First-principles data

## rhombohedral Ba₂NiIr (space group R3m)
r2SCAN+rVV10 results
reflectivity for light of wavelength 450 nm: 44 %
reflectivity for light of wavelength 550 nm: 41 %
reflectivity for light of wavelength 633 nm: 45 %
reflectivity for light of wavelength 650 nm: 45 %

## hexagonal Pd₂AsTe (space group P-6m2)
r2SCAN results
⟨q_Bader⟩(Pd): -0.09 e
⟨q_Bader⟩(As): 0.07 e
⟨q_Bader⟩(Te): 0.12 e

## orthorhombic Y₅Sn₂Sb₂ (space group Cmce)
r2SCAN+rVV10 results
total m_s (with SOC): 1.06 μB per formula unit

## monoclinic Cu₃AuAl₂ (space group C2/m)
r2SCAN results
density of states at the Fermi level with spin-orbit coupling: 0.22 per eV per atom

## cubic Zr₄Co₇Ga₆ (space group Im-3m)
r2SCAN results
electronic density of states at the Fermi level N(E_F): 0.55 per eV per atom

## trigonal Cs₃RbSc₂Br₉ (space group P-3m1)
r2SCAN+rVV10 results
net magnetization: 0.07 Bohr magnetons per atom

## tetragonal Cu₁₅ZnAl₄ (space group P4/mmm)
r2SCAN results
reflectivity for light of wavelength 450 nm: 49 %
reflectivity for light of wavelength 550 nm: 43 %
reflectivity for light of wavelength 633 nm: 90 %
reflectivity for light of wavelength 650 nm: 91 %

## tetragonal Sr₃Te₂S (space group I4/mmm)
r2SCAN+rVV10 results
density of states effective mass for electrons: 0.54 m0
N_C (300 K): 1e+19 per cm³
ΔE to next CB: 0.52 eV
m_h*: 0.59 m0
valence band DOS mass: 1.0 m0
N_v at 300 K: 2.7e+19 per cm³